According to r²SCAN, Cr and Zr on each other's sites in ZrCr5P3 (space group P21/m) (charge: 0) has an energy to exchange two nearby atoms of 2.01 eV.
According to r²SCAN, the (101) surface plane of Fe2TmSi2 (space group I4/mmm) (outermost layer half a layer of Tm, subsurface Fe) has a surface energy of 2.06 J/m2.
At the r²SCAN level, the (310) surface plane of BeZn3S4 (space group P-43m) (outermost layer Zn (out of ZnBe), subsurface S (out of Zn2S2), ZnBe, S, ZnS2 (out of Zn2S2) and S, from the bulk band edges) shows an ionization potential of 5.81 eV.
According to r²SCAN, the (110) surface of Ti2Si (space group I4/mcm) (ending in 2 Ti over Ti) has a work function of 3.66 eV.
At the HSE level, the (01-11) surface of Ba6PtRu2O12Cl2 (space group P-3m1) (ending in O over Ba and BaO2Cl, from the bulk band edges) shows an ionization potential of 4.66 eV.
At the r2SCAN with HSE06 band edges level, a substitutional F impurity at the Cl site in Hg2P3Cl (space group C2/c) shows an emission width at 300 K (hole capture at charge -2) of 0.41 eV.
According to RPA+ on r2SCAN's orbitals, Cl_i migration in zincblende gallium phosphide (charge state -1) (remark: not checked against measurements) has a migration barrier (in all three dimensions) of 0.66 eV.
At the r2SCAN with HSE06 band edges level, a substitutional K impurity at the Ba site in VBa2N3 (space group Cmce) (site 8f at 0 0.06 0.15) (remark: further charges may be stable) shows a unpaired electrons (charge 0) of 1 and a unpaired electrons (charge -1) of 0.00.
At the HSE level, a substitutional N impurity at the S site in InCuSiS4 (space group I-4) shows a transition level above valence band (0/-1) of 1.04 eV and a transition level below conduction band (0/-1) of 1.68 eV.
According to r2SCAN+rVV10, WB2O6 (space group C2/m) has a layer electron affinity of 5.36 eV, a layer thickness between outermost nuclei of 2.21 Å, a layer spacing in the crystal of 4.84 Å and a shortest contact between layers of 3.01 Å.
According to HSE, a random alloy of HfS0.222Se1.778 (space group P-3m1) has a calculated band gap with spin-orbit coupling of 1.06 eV, a least direct gap at the points calculated of 2.29 eV and a calculated gap bowing of 0.14 eV.
According to r2SCAN+rVV10 with HSE06 band edges, a substitutional F impurity at the Se site in Cd2Mg2Te3Se (space group C2) (in the growth that favours it most) has a formation energy with Fermi level at valence band top (charge +1) of -0.04 eV and a formation energy with Fermi level at valence band top (charge -1) of 3.10 eV.
According to r²SCAN, the (210) surface plane of magnesium tetraborate (space group Cmcm) (outermost layer O (out of B3O6), subsurface BO, B2O3 (out of B3O6), Mg, BO3 (out of B3O6), BO, B3O5 (out of B3O6) and Mg) has a surface energy of 0.84 J/m2.
According to HSE, a substitutional La impurity at the Hf site neighboring a substitutional Mg impurity at the Hf site in HZO (space group Pc) (an ordered alloy) (remark: the host may rearrange around Mg_Hf(+1); a lower state of Mg_Hf(+1) may be missing) has a binding energy (positive if they attract) (La_Hf(-1) + Mg_Hf(+1) → La_Hf–Mg_Hf(0)) of 1.31 eV.
According to r²SCAN, the (110) surface plane of pre-perovskite lead titanate (space group I4/m) (outermost layer Pb, subsurface O) has a surface energy of 0.40 J/m2.
According to r2SCAN+rVV10 with HSE06 band edges, a Ga vacancy in Ga2Mg2SeS4 (space group P-3m1) (remark: further charges may be stable) has a zero phonon line (electron capture at charge -2) of 0.42 eV, a relaxation energy (electron capture at charge -2) of 0.51 eV, a mean phonon energy (electron capture at charge -2) of 29 meV, a lower bound on the Huang Rhys factor (electron capture at charge -2) of 17.7 and a classical barrier to nonradiative capture (electron capture at charge -2) of 0.00 eV.
According to r2SCAN with HSE06 band edges, interstitial Mo in Y2Mo4O15 (space group P21/c) has a transition level above valence band (+6/+5) of 0.38 eV, a transition level below conduction band (+6/+5) of 4.42 eV, a transition level above valence band (+5/+4) of 1.17 eV, a transition level below conduction band (+5/+4) of 3.63 eV, a transition level above valence band (+4/+3) of 1.69 eV and a transition level below conduction band (+4/+3) of 3.11 eV.
According to r2SCAN+U, Ba2VSi2O8 (space group P4bm) has an energy above hull of 0.0 meV/atom and a density of 4.47 g/cm³.
At the r2SCAN+rVV10 with HSE06 band edges level, F on Te's site in MgInAlTe4 (space group I-4) (remark: further charges may be stable) shows a transition level above valence band (+1/-1) of 1.05 eV and a transition level below conduction band (+1/-1) of 1.13 eV.
At the r2SCAN+rVV10 level, a substitutionally disordered alloy of Sn0.375Cd0.625S (space group P6_3mc) (remark: The cell didn't keep the structure that is given, since its atoms moved up to 1.9 Å from their sites and it was strained by 5%, so its values are those of a distorted form) shows a formation energy of -0.58 eV/atom.
At the r²SCAN level, the (110) surface of B2 MgAg (space group Pm-3m) (ending in MgAg over MgAg) shows a tensile surface stress averaged over directions of 1.0 N/m.
At the r²SCAN level, the (010) surface plane of Zn3Sc2 (space group Cmcm) (outermost layer Sc, subsurface Zn) shows an outer atoms move out from slab middle (Sc) of -0.12 Å.
According to HSE, the (0001) surface plane of praseodymium oxyselenide (space group P-3m1) (outermost layer O, subsurface Pr, from the bulk band edges) (remark: 4f levels left out) has an electron affinity of 1.84 eV.
According to r2SCAN with HSE06 band edges, a substitutional Sm impurity at the Ag site in silver copper sulfide (space group Pnma) (in the growth that favours it most) (remark: further charges may be stable) has a formation energy with Fermi level in mid gap of 3.15 eV.
According to r2SCAN+rVV10 with HSE06 band edges, a substitutional F impurity at the Se site in 2H-tungsten diselenide has a unpaired electrons (charge +1) of 0.00, a unpaired electrons (charge 0) of 1 and a unpaired electrons (charge -1) of 0.00.
According to r²SCAN, the (100) surface plane of BaSnAs2O8 (space group C2/m) (outermost layer O, subsurface O) has a filled surface states above valence top of 1.22 eV, an empty surface states below conduction bottom of 0.18 eV and a tensile surface stress averaged over directions of 0.8 N/m.
At the DD-RSH-CAM level, a substitutional Ge impurity at the P site in SrP2 (space group P2_1/c) (site 4e at 0.43 0.6 0.28) shows a transition level above valence band (+1/0) of 0.26 eV, a transition level below conduction band (+1/0) of 1.26 eV, a transition level above valence band (0/-1) of 0.75 eV and a transition level below conduction band (0/-1) of 0.77 eV.
According to r2SCAN with HSE06 band edges, interstitial H in Ca2Ba3Si2N6 (space group C2/c) (in the growth that favours it most) (remark: further charges may be stable) has a formation energy with Fermi level at valence band top (charge +1) of -0.57 eV and a formation energy with Fermi level at valence band top (charge -1) of 2.39 eV.
At the r²SCAN level, a self-localized hole in strontium metasilicate (space group P-1) shows a trapping energy of 0.95 eV, a level above valence band of 2.27 eV and a distortion energy of 1.32 eV.
According to HSE, a substitutional W impurity at the La site in hexagonal lanthanum oxide (space group P-3m1) has a zero phonon line (hole capture at charge +2) of 3.17 eV, a relaxation energy (hole capture at charge +2) of 1.18 eV, a mean phonon energy (hole capture at charge +2) of 66 meV, a lower bound on the Huang Rhys factor (hole capture at charge +2) of 17.9, a classical barrier to nonradiative capture (hole capture at charge +2) of 0.84 eV and an emission peak if radiative (hole capture at charge +2) of 1.99 eV.
According to r²SCAN, the (01-11) surface plane of 1T-lithium vanadium disulfide (outermost layer S, subsurface Li and V and, on the other side, outermost layer S, subsurface V) has a mean surface energy of 0.90 J/m² and a mean tensile surface stress averaged over directions of 0.5 N/m.
According to r²SCAN, Ba2LaCo2TaO8 (space group P4/mmm) has a volume of 13.6 Å³/atom.